DFT results

Crystal; Space group; Case; Method; Remark; Result
intermetallic Ru2AlGa3; No. 5; -; WC; doubtful: it includes the strain energy of another functional's geometry; ΔE_mix vs. Fddd RuAl2 and Fddd RuGa2 -6.974 meV/atom
CsRbLa2O4; P-6m2; (11-20) surface, 7.4 Å film; HSEsol; -; calculated direct gap Eg,dir 2.816 eV
InAl4P4Sb; No. 160; -; r2SCANh; -; "calculated largest spacing between adjacent energy levels near the Fermi level 1.062 eV; calculated E_LUMO − E_HOMO 1.062 eV"
intermetallic MgZrAu6; No. 12; neutral gold vacancy defect (next to 8 Au, 2 Mg and 2 Zr), 32-atom supercell, referenced to the pure elements; AM05; doubtful: it includes the strain energy of another functional's geometry; defect formation energy 1.43 eV
intermetallic Mo2Cr; No. 164; rhenium atom occupying a molybdenum lattice site, sublattice concentration 1/18; DFT-r2SCAN; -; "unit-cell edge length a 4.311 Å; unit-cell parameter c 2.664 Å; average distance from the dopant site to its 8 nearest neighbors 2.642 Å; per-atom volume change ΔV/V0 -0.261 %"
La3ZnO6; Cmc21; Al substituting for Zn, 1 in 4; DFT-HSE06; -; near-Fermi-level density of states (DOS, window half-width ≈ 0.4 eV) 0.438 states/eV per atom
barium gold germanide (BaAu3Ge); No. 107; (100)-oriented surface, 11.9 Å thick film; AM05; -; near-Fermi-level density of states (DOS, window half-width ≈ 0.2 eV) 0.401 states/eV per atom
Cs6Fe2O5; Cm; Rb substituting for Cs (18-fold site), 1 in 12; TASK; -; "total magnetic moment per cell 0.000 μ_B; largest single-site spin moment (m_max) 3.589 μ_B"
SrCaGeO4; No. 63; -; DFT-r2SCAN; -; enthalpy of formation -2.71 eV atom⁻¹
La4PAsSb2; No. 10; tellurium atom occupying an antimony lattice site (site 2 of 2), sublattice concentration 1/8; DFT-HSE06; -; near-Fermi-level density of states (DOS, window half-width ≈ 0.4 eV) 0.117 states/eV per atom
BaNi2As2O8; No. 148; aluminum atom occupying a nickel lattice site, sublattice concentration 1/8; r2SCANh; doubtful: the moment doesn't fit the electron count, so bands are partly filled on this k-mesh; "calculated largest spacing between adjacent energy levels near the Fermi level 3.803 eV; calculated E_LUMO − E_HOMO 0.000 eV; total magnetic moment per cell 13.25 μ_B; largest single-site spin moment (m_max) 1.693 μ_B"
intermetallic Y3Pd2Cd4; No. 12; -; DFT-r2SCAN; -; volume per atom 22.9 Å3/atom
Hf8C3N3S2; No. 164; -; DFT-PBEsol; -; near-Fermi-level density of states (DOS, window half-width ≈ 0.4 eV) 0.286 states/eV per atom
(11-20) intermetallic Ni2AgAl3 surface; No. 156; 5.6 Å thick film; EAM (force field); -; surface energy 1.25 J/m^2
yttrium scandium aluminum nitride (Y2Sc3AlN6); No. 6; -; mBEEF; -; "calculated largest spacing between adjacent energy levels near the Fermi level 0.683 eV; calculated E_LUMO − E_HOMO 0.683 eV"
RhAu2Zn3; P4/mmm; -; PET-OMAD-S (machine-learned potential); -; "C44 60.29 GPa; ν (Hill average) 0.385; isotropic aggregate VP 3.824 km s⁻¹; isotropic aggregate VS 1.657 km s⁻¹; θD from elastic constants 228.4 K"
WMoS2Te2; No. 6; 2D sheet, 1 monolayer; TASK; -; "absorptance of the freestanding film at 589 nm 8.230 %; absorptance of the freestanding film at 193 nm 15.40 %"
D019 MoCo3; P63/mmc; As substituting for Mo, 1 in 6; DFT-PBEsol; -; "near-Fermi-level density of states (DOS, window half-width ≈ 0.4 eV) 0.983 states/eV per atom; spin polarization ratio near the Fermi energy -0.72 %; total magnetic moment per cell 3.233 μ_B; largest single-site spin moment (m_max) 0.222 μ_B"
Y2Co3Ge; P63/mmc; (10-10) surface, 4.5 Å film; DFT-HSE06; -; net magnetization 0.78 Bohr magnetons per atom
Ag2FeCuAs2O8; No. 81; -; DFT-PBEsol; -; "near-Fermi-level density of states (DOS, window half-width ≈ 0.4 eV) 0.246 states/eV per atom; spin polarization ratio near the Fermi energy -75.58 %; largest single-site spin moment (m_max) 3.508 μ_B; ΔE_mix vs. I-4 AgCuAsO4 and I-4 AgFeAsO4 -12.20 meV/atom"
YNbSi; P4/nmm; (100) surface, 5.9 Å film; DFT-HSE06; -; work function Φ 3.63 eV
mercury zinc sulfide (HgZn2S3); No. 36; (110)-oriented surface, 7.6 Å thick film; DFT-r2SCAN; -; E_vac − E_CBM 4.06 eV
BaMnS2O8; P321; neutral O interstitial, 36-atom cell; DFT-HSE06; -; "calculated largest spacing between adjacent energy levels near the Fermi level 6.210 eV; calculated E_LUMO − E_HOMO 6.210 eV; total magnetic moment per cell 15 μ_B; largest single-site spin moment (m_max) 4.424 μ_B"
lanthanum gold zinc silicide (LaAuZn2Si); No. 5; antimony atom occupying a silicon lattice site, sublattice concentration 1/5; SOGGA11; -; near-Fermi-level density of states (DOS, window half-width ≈ 0.4 eV) 0.361 states/eV per atom
intermetallic Ba3Ag2; No. 148; -; DFT-r2SCAN; -; near-Fermi-level density of states (DOS, window half-width ≈ 0.4 eV) 0.991 states/eV per atom
intermetallic Mg13Co; No. 12; neutral magnesium vacancy defect (site 2 of 5), 28-atom supercell; DFT-r2SCAN; -; "average outward movement of the atoms coordinating the defect site -0.066 Å; largest displacement magnitude among host-lattice atoms 0.426 Å"
tantalum niobium carbide (TaNbC2); No. 166; -; DFT-PBEsol; -; near-Fermi-level density of states (DOS, window half-width ≈ 0.4 eV) 0.343 states/eV per atom
chromium gallium carbide (Cr2GaC); No. 166; (11-20)-oriented surface, 8.5 Å thick film; DFT-PBEsol; -; work function Φ 4.10 eV
barium gold indium silicide (BaAuIn2Si); No. 107; neutral silicon vacancy defect, 25-atom supercell, referenced to the pure elements; SOGGA; doubtful: it includes the strain energy of another functional's geometry; defect formation energy 1.37 eV
(110) intermetallic Mg5Hf3 surface; No. 123; 11.0 Å thick film; MS0; -; near-Fermi-level density of states (DOS, window half-width ≈ 0.2 eV) 0.730 states/eV per atom
InGaNAs; No. 26; -; r2SCAN+D4; -; calculated E_LUMO − E_HOMO 0.039 eV
Sr2Ir2GaSi; P4mm; neutral Ar interstitial, 24-atom cell; DFT-HSE06; -; near-Fermi-level density of states (DOS, window half-width ≈ 0.4 eV) 0.384 states/eV per atom